Calculated properties

PtSn3S6Se2 (space group C2) / r²SCAN / hole mass (harmonic mean over directions) 0.984 m_e